Calculated properties

crystal	symmetry	case	experiment	theory	remark	net magnetic moment [μB per atom]
Rh3Co2Sn2P	No. 55	-	-	PBE	-	0.00
NiF2 (nickel difluoride)	No. 136	in the unit cell of VF2	-	PBEsol	-	0.67
γ′-Fe4C	No. 221	FM state	-	PBE	-	1.62
NiAs2O4	P42/mbc	-	-	r2SCAN	-	0.29
TiVO4	No. 113	uniaxially strained by -2% along [001]	-	r2SCAN	-	0.17
Sr2InCrO5	No. 46	-	-	r2SCAN	-	0.00
Sr2Co2O5	No. 123	FM state	-	PBE	-	0.59
CsErSe4	No. 125	uniaxially strained by -1.6% along [001]	-	PBEsol	not the ground state	0.45
FePtNi6	No. 123	strained +2.25% in shear between [100] and [001]	-	LDA	-	0.82
Ba3Mn2Se8	No. 166	-	-	revPBE	-	0.31
SrCaVO4	I4mm	-	-	revPBE	-	0.12
VRuS4	P21/c	at 5 GPa	-	PBE	-	0.50
Cu2MnSnTe4	No. 121	-	-	PBE	-	0.58
Fe2O3 (iron sesquioxide)	No. 167	(0001) plane strained biaxially by -4.5%, remaining dimensions unchanged	unstrained Fe2O3 (maghemite): saturation moment per atom = 0.476 μB (powder)	WC	-	0.40
Pb3Ru2O7	No. 139	-	-	PBEsol	doubtful	0.13
Sr2TiRuO6	No. 123	at p = 4.5 GPa	-	PBEsol	-	0.05